First-principles data

[HISS+SOC] La₂C₂P₄ClF in Pm, No. 6: conduction-band effective mass = 0.48 m_e
[HLE17] GaSnIO6 in P312: conduction-band effective mass = 0.47 m_e
[r²SCAN] ordered Y₂Se₀.₅S₂.₅ in P1̄, No. 2 (remark: doubtful): conduction-band effective mass = 0.61 m_e
[r²SCAN] MgSn₂P₂ in Cmc2₁, No. 36 (remark: doubtful): conduction-band effective mass = 0.26 m_e